Crystal	Space group	Case	Method	Remark	Result
(101) face of alpha-cristobalite (SiO2) bearing 4.9 OCH3 groups per square nanometer	-	C atom (in C2H5S; bonded to 3 H and C) of reacted EtSH (split into C3H8S (with CH3 from the slab, with no bond to the surface) and H (on O)), coverage = 0.61/nm2	PBEsol ΔSCF on r2SCAN+rVV10 geometries	not checked against measurements; other products may be lower	C 1s BE shift referenced to C with 3 H and one C as bonded neighbours in ethanethiol vapour -1.05 eV
Ti2N	P42/mnm	sulfur trapped by the titanium vacancy, 5 Ti and 4 N around the S atom, energy to form the vacancy counted, S2 gas as the S source, removed Ti placed in a pure Ti reservoir	PBEsol on rescaled r2SCAN geometries	not checked against measurements	dissolution energy neglecting zero-point vibrations 1.61 eV; E_sol incl. r2SCAN ZPE 1.65 eV
CaMgSi2O6 with an amorphous structure	-	one triplet O2 molecule, lowest-energy site in one cell, centered 2.24 Å from the nearest atom of the pristine glass, shortest O–O contact 2.48 Å	rev-vdW-DF2 on r2SCAN+rVV10 geometries	not checked against measurements; a learned potential made the glass; the search can miss sites where the gas takes an electron or reacts	insertion energy (from the gas phase, negative when bound) 0.42 eV
Al2O3 on As-terminated In0.5Ga0.5As(001)	-	Al atom (bonded to 2 O at 1.78 to 1.82 Å, 1 F at 1.88 Å and 1 As at 2.45 Å; bonded to the added F; 1.1 Å into the amorphous Al2O3 from the interface) at an O vacancy with added F (charge +1; 0.9 Å into the amorphous Al2O3 from the interface) in a stack	HSE06	one small model of the interface; the alloy is an ordered stand-in	aluminum partial atomic charge (IAO scheme, ground state) 1.10 e
LaCl3(10-10) surface	-	reaction La(dmae)3* → La vacancy + La(dmae)3(g) (dmae = 2-dimethylaminoethoxide) at a top La atom (originally bonded to 8 Cl), surface area of 1.96 nm² per cell	ωB97M-V//r2SCAN+rVV10	not checked against measurements	energy required for desorption of the etch product 5.84 eV
adsorbate-free GaSb(110)	-	etch step *GaF + HF(g) → *GaF-F + H (on 1 Sb), where F is shared with Ga (HF splitting its H-F bond; once the site has reacted with 1 HF), simulation cell of 1.58 nm²	r2SCAN+rVV10	-	Ga-F distance at the transition state (a bond that the reaction forms) 1.92 Å; scissile F–H bond length in the transition structure 1.36 angstrom; lower bound on the magnitude of the TS imaginary frequency 526 1/cm
2H-MoS2	P63/mmc	F on S's site next to N on S's site, 2H polytype, at the measured lattice, charge -1, Cs symmetry, atom: the defect's F, with 3 Mo and 1 N as neighbours	r2SCAN	-	highest single-atom vibrational wavenumber with all other atoms frozen 387 1/cm; Einstein-oscillator wavenumber ν̃_E for one atom vibrating along its second-stiffest axis in an otherwise rigid lattice 249 1/cm; Einstein-oscillator wavenumber ν̃_E for one atom vibrating along its axis of smallest force constant in an otherwise rigid lattice 226 1/cm
sodium-doped CdTe (F-43m) with a dopant concentration of 9.0×10²⁰ atoms/cm³ (6.25% of the cadmium replaced)	-	ordered neutral dopants, r2SCAN+rVV10 lattice parameters of the pristine host, spin-orbit coupling neglected	r2SCAN	the same calculation in HSE06 missed its lab check	theoretical change in E_g on adding as many holes to the undoped host in jellium 0.028 eV; absorption-edge upshift ΔE (undoped host + jellium, same hole concentration p) 0.413 eV; conductivity effective mass of the undoped host with an equal hole concentration in jellium 0.644 m₀; unscreened intraband plasma energy ħω_p of the undoped host cell charged with an equal number of holes in jellium 1.39 eV
a-Al2O3 on a-In3GaZn2O8	-	O atom (bonded to 1 N at 1.54 Å and 2 Al at 1.79 to 1.80 Å; bonded to the added N; 4.3 Å into the amorphous Al2O3 from the interface) at an O vacancy with added N (charge +1; 5.2 Å into the amorphous Al2O3 from the interface) in a stack	r2SCAN ΔSCF on HSE06 geometries	atoms' shifts narrowly missed their lab check; one small model of the interface; includes a wider rearrangement of the stack	ΔE_B(O 1s) referenced to the average line position inside the a-Al2O3 layer without the defect 1.29 eV
reaction Hf(NH2)CpCl* → Hf(NH2)Cl* + (Cp)* on Hf/N-terminated HfN(100)	-	-	rev-vdW-DF2	this method missed its lab check; a much lower path may exist	transition-state energy relative to the adsorbed reactant 1.36 eV
Al8SbAs7	F-43m	Nb on Al's site, an ordered alloy, on the 16e site with 4 As neighbours at a mean 2.48 Å	r2SCAN	the spin is unsure	unpaired-electron count n_unp at a net charge of +2 0.0; unpaired-electron count n_unp at a net charge of +1 1; unpaired-electron count n_unp at a net charge of 0 2; μ_Nb in the PAW sphere at defect charge state q = +1 0.78 μ_B; μ_Nb in the PAW sphere at defect charge state q = 0 1.39 μ_B
amorphous In-Ga oxide (In:Ga = 1:2)	-	O atom (bonded to 2 In and 1 Ga; 3.61 Å from the defect) at interstitial H (charge -1; as H on metal; nearest metals Ga at 1.6 Å, Ga at 1.8 Å, Ga at 2.9 Å, Ga at 3.1 Å and In at 3.2 Å)	LAK on r2SCAN geometries	such values missed their lab check; a learned potential made the glass; usually not the lowest form at this charge; includes a lasting rearrangement of the glass	¹⁷O quadrupolar coupling constant C_Q 4.71 MHz
dimer-reconstructed Ge(100)-(2×1) surface with each dimer atom capped by one Cl	-	etch step (*Ge)2GeCl2 → the surface without it + GeCl2(g) (GeCl2 leaving; once the site has reacted with 1 HCl), surface area of 1.28 nm² per cell	RPBE//r2SCAN+rVV10	r2SCAN+rVV10 missed its lab check on barriers; a lower path may exist; includes the strain of a crowded layer	activation energy 0.89 eV; activation energy of the reverse reaction, measured from the adsorbed products 0.84 eV
an extra Zn atom in amorphous Ti47N33O20	-	relaxed from the largest voids, mean over sites	RPBE on r2SCAN geometries	the same calculation in r2SCAN missed its lab check; a learned potential made the glass; the glass settled further at some sites; single hops understate the barrier to diffusion	E_m of the easiest single hop 1.06 eV; solution energy at the easiest hop's saddle against bulk Zn 2.63 eV
rocksalt MgO	-	O monovacancy next to O-site N (V_O–N_O), charge 0, spin 1/2, about C2v symmetry, nucleus: Mg with 5 O at 2.02 to 2.10 Å, 3.12 Å from the atom with the most spin, mean of 2 alike	HSE06	the isotropic part lacks core polarization	²⁵Mg HFC principal component A_ii (smallest in magnitude) -10.8 MHz; ²⁵Mg principal hyperfine coupling constant of intermediate magnitude -10.8 MHz; largest-magnitude principal value of the ²⁵Mg hyperfine tensor -15.1 MHz
Si44O66 model of amorphous SiOₓ with x = 1.5	-	one HF molecule	transition-state theory on r2SCAN on r2SCAN+rVV10 geometries	not checked against measurements; the glass is a bond-switching model; may hold only below about 10^2 Pa; uncertain by an order of magnitude or more; a real film may be far more permeable; in some cells a lower path may be missing	log10 permeability in mol/(m s Pa) at 25 °C (dilute-gas limit, median of 5 cells) -19.6
W	Pm-3n	Sb substitutional (Sb_W), energetically preferred site among the inequivalent ones	r2SCAN	-	Bader charge on Sb -0.58 e; Sb site moment, m(Sb) 0 μ_B; relaxation volume 2.7 Å³; minimum Sb-W distance 2.87 angstrom
RuTi	Pm-3m	Au diffusion via vacancies, substituting for Ti, as a complex with a vacant Ti site	RPBE on r2SCAN geometries	not checked against measurements; an upper bound; activation energies built on it missed their lab check	3D migration barrier 2.37 eV; highest saddle-point energy for solute jumps, relative to the most stable solute–vacancy pair 2.29 eV
amorphous indium tungsten zinc oxide (In:W:Zn = 3:1:2 in atomic ratio) with interstitial hydrogen	-	-	HSE06 (relaxed in HSE06)	a learned potential made the glass; not checked against measurements; leaves out levels buried in the valence band	spread (standard deviation) across sites of the occupied Kohn–Sham defect state for a hydroxyl next to two trapped electrons, charge state -1 0.32 eV
C dangling bond (backed by three Si, a C adatom over a second-layer C) with added SH near the interface of SiO2 on the polar faces of 4H-SiC	-	in a-SiO2 0.4 Å from interface 1, the Si-face 4H-SiC(0001)/a-SiO2 interface	HISS	one site in one model; shallow levels aren't counted; a lower structure may be missing; the passivant also bonds to other atoms; the defect moves or rebonds away from this site; a nearby site is lower; a lower state of another sort isn't counted; its depth differs with its charge	stable charge state at the VBM of 4H-SiC 2 e; equilibrium charge state at E_F = E_C in 4H-SiC 0.00 e
YPtGe2	Immm	r2SCAN structure, axes a < b < c	r2SCAN + SOC	-	areal ballistic conductance for transport normal to the (001) plane 0.248 ×10¹⁵ S/m²; areal ballistic conductance for transport normal to the (100) plane 0.328 ×10¹⁵ S/m²; areal ballistic conductance for transport normal to the (010) plane 0.176 ×10¹⁵ S/m²; areal ballistic conductance for transport normal to the (110) plane 0.307 ×10¹⁵ S/m²; areal ballistic conductance for transport normal to the (101) plane 0.328 ×10¹⁵ S/m²; areal ballistic conductance for transport normal to the (011) plane 0.210 ×10¹⁵ S/m²
amorphous indium gallium zinc oxide with an atomic ratio of In:Ga:Zn = 1:2:1	-	99 O atoms, non-defective cell, melt-quench realization 7	r2SCAN	not checked against measurements; a learned potential made the glass	site-averaged O 1s binding energy shift ΔE_B without final-state effects for the 15 atoms with a first coordination shell of 2 Ga and 1 Zn, relative to the overall O average 0.14 eV; site-averaged O 1s binding energy shift ΔE_B without final-state effects for the 3 atoms with a first coordination shell of 2 Ga and 2 Zn, relative to the overall O average 0.43 eV; initial-state contribution to the oxygen 1s binding-energy shift, averaged over the 6 atoms bonded to 3 Ga and referenced to the average of all oxygen atoms 0.14 eV; site-averaged O 1s binding energy shift ΔE_B without final-state effects for the 5 atoms with a first coordination shell of 3 Ga and 1 Zn, relative to the overall O average 0.31 eV; site-averaged O 1s binding energy shift ΔE_B without final-state effects for the 9 atoms with a first coordination shell of 2 In and 1 Ga, relative to the overall O average -0.20 eV; site-averaged O 1s binding energy shift ΔE_B without final-state effects for the 4 atoms with a first coordination shell of 2 In and 2 Ga, relative to the overall O average -0.08 eV
uncoated NiAl(110) substrate	-	ordered monolayer of the phosphonic acid C11H25O4P (R-PO(OH)2 → RPO3H* + ½ H2, R = 11-hydroxyundecyl), areal density 3.46 nm⁻², 2-molecule supercell	r2SCAN+rVV10 on rev-vdW-DF2 geometries	not checked against measurements	monolayer formation energy per molecule from the uncoated substrate and the vapor (negative values favorable) -3.19 eV; work function Φ of the uncoated substrate 4.87 eV
a shorted capacitor of polar (Pca21) Hf0.5Zr0.5O2 (111) between Ru(0001) electrodes	-	6 cation planes thick, ordered alloy, hcp Ru strained to fit the film, abrupt single-domain model, polarization counted from cubic fluorite, with Sc in place of all the outermost cations and 1/2 O removed for each outermost cation at its top interface, polarized toward the top interface	r2SCAN+rVV10	not checked against measurements	out-of-plane polarization at the film center normalized to the bulk value 112 %